DFT results

CF2C(O)CC(CF3)O adsorbed on the Rh(100) surface by r2SCAN+rVV10//rev-vdW-DF2 (remark: the same calculation in rev-vdW-DF2 missed its lab check) -> reaction energy of formation from gaseous H2O, CH4, HF and H2 8.62 eV
O atom on Ir(111) precovered with 2.5 N,N′-dimethylacetamidinate (Me-amd) groups per nm², 1.61 nm² cell, Me-amd: N,N'-dimethylacetamidinate by optB88-vdW//rev-vdW-DF2 (remark: the same calculation in rev-vdW-DF2 missed its lab check on clean surfaces) -> energy of formation from H2O(g) and H2(g) 0.35 eV
Al_3 cluster on the clean RuAl(110) surface, unreacted with the surface by RPBE (remark: the same calculation in r2SCAN+rVV10 missed its lab check) -> E_upright/heaped − E_flat 1.46 eV
α-cristobalite SiO2(101) surface with 4.9 single silanol groups per nm², O atom (in C4H12NO3Si; bonded to O and Si; accepting an H bond from O) of the adsorbed product of the step O-SiH2(NEt2)* + O3 → O-SiH(NEt2)(OOOH)* (earlier: SiH2(NEt2)2 binds at O-H and loses NEt2 as HNEt2), adsorption density 0.61 nm⁻² by r2SCAN+rVV10 (remark: the product may have lower forms) -> d(O–O) 1.48 Å, d(O–Si) 1.69 Å, length of the hydrogen bond accepted from oxygen, measured between H and the acceptor 1.81 Å, perpendicular height above the outermost heavy atom of the adsorbate-free substrate 1.3 Å
unmodified ruthenium (0001), ordered monolayer of the carboxylic acid C12H25NO2 (R-COOH → RCOO* + ½ H2, R = 11-aminoundecyl), packing density 5.29 molecules/nm², 1 per supercell by optB88-vdW on rev-vdW-DF2 geometries (remark: not checked against measurements; noisy by about 0.05 eV) -> work function of the surface without the monolayer 5.31 eV
an uncharged 180° domain wall in an NbOI2-type monolayer of NbOCl2, at +4% strain along the metal-oxygen chain axis with the other axis held, started between two pairs of chains, two walls per 4 cells by PBEsol (remark: not checked against measurements; the wall may be at a saddle, and functionals differ widely) -> domain wall energy (negative if stripe domains are favored) 0.92 meV/Å, wall width (steepest-slope definition, between rows) 3.7 Å, ratio of the peak polar displacement between domain walls to that of the monodomain layer 1
interfacial F in the Ir(111)/N-TaN(0001) coincidence interface (N-terminated TaN, WC structure type), 1 solute per 1.02 nm², 16:13 surface unit cell match, twist angle 13.9°, TaN strain 2.7% and 2.7% by RPBE (remark: the same calculation in r2SCAN missed its lab check; an idealized interface, with no sites tried inside the TaN; the fracture surfaces are metastable) -> Rice-Wang strengthening energy per solute atom (positive = strengthening, negative = embrittling), solute remaining on the Ir surface -0.98 eV
excess Mn atom dissolved in porous OSG (SiCOH) at two methyl groups per three Si, ε_F = E_g/2, referenced to the VBM by DD-PBE0 on r2SCAN geometries (remark: not checked against measurements; the glass is a bond-switching model; a higher charge may be more stable; no lower charge was tried) -> equilibrium charge state 2 e